First-principles data

Within r2SCAN, tetragonal Mg2WRh3 in P4/mmm is found to have a density of states within about 0.2 eV of the Fermi level of 0.589 states/eV per atom, a Drude plasma energy (mean over directions) of 5.887 eV, a Drude plasma energy (in the basal plane) of 6.039 eV, a Drude plasma energy (along c) of 5.569 eV, a resistivity times mean free path, ρλ (mean over directions) of 8.407 10⁻¹⁶ Ω m² and a resistivity times mean free path, ρλ (in the basal plane) of 7.991 10⁻¹⁶ Ω m².
Within r2SCAN, tetragonal Zr4Ag3In in P4/mmm is found to have a density of states within about 0.2 eV of the Fermi level of 0.960 states/eV per atom.
orthorhombic CuIr3 in Cmmm (-1.2% [100] uniaxial strain) was studied in TASK, where its density of states within about 0.2 eV of the Fermi level equals 1.315 states/eV per atom and its mean Fermi velocity equals 3.747 10⁵ m/s.
Within r2SCAN-L, tetragonal ZrTiZn in P4/nmm (fixed ZrTiCu cell) is found to have a density of states within about 0.2 eV of the Fermi level of 1.062 states/eV per atom.
Within TM, HfRuCuSi2 in I-4m2 (+1.5% biaxial strain in the (001) plane) is found to have a density of states within about 0.2 eV of the Fermi level of 0.647 states/eV per atom, an energy relative to the unstrained cell of 4.443 meV/atom and a mean in-plane stress, positive in tension of 3.471 GPa.
Within WC, cubic LuPd2Sn in Fm-3m (strained +0.75% in shear between [001] and [110]) is found to have a density of states within about 0.2 eV of the Fermi level of 0.444 states/eV per atom and a mean Fermi velocity of 5.734 10⁵ m/s.
rhombohedral In2Ga3P3Bi2 in R3m was studied in r2SCAN+SOC, where its density of states within about 0.2 eV of the Fermi level equals 0.122 states/eV per atom.
tetragonal MgScPt in I4mm was studied in r2SCAN+rVV10, where its density of states within about 0.2 eV of the Fermi level equals 0.297 states/eV per atom, its mean Fermi velocity equals 5.704 10⁵ m/s, its Drude plasma energy (mean over directions) equals 3.886 eV, its Drude plasma energy (in the basal plane) equals 4.417 eV, its Drude plasma energy (along c) equals 2.506 eV and its resistivity times mean free path, ρλ (mean over directions) equals 20.27 10⁻¹⁶ Ω m².
Within HSEsol, tetragonal AuAg2Zn in I4/mmm is found to have a density of states within about 0.2 eV of the Fermi level of 0.236 states/eV per atom and a mean Fermi velocity of 14.81 10⁵ m/s.
Within optB88-vdW, monoclinic CsVI6 in C2/m is found to have a density of states within about 0.2 eV of the Fermi level of 0.866 states/eV per atom, a spin polarisation near the Fermi level of 54.94 % and a largest spin moment on one atom of 1.263 μB.
Within SOGGA, tetragonal LaCaSi4 in I-4m2 is found to have a density of states within about 0.2 eV of the Fermi level of 0.390 states/eV per atom.
Within HSE06, tetragonal Ta4NiCo in I422 (+1.5% [001] uniaxial strain) is found to have a density of states within about 0.2 eV of the Fermi level of 0.736 states/eV per atom, an energy relative to the unstrained cell of 3.699 meV/atom and a uniaxial stress, positive in tension of 5.166 GPa.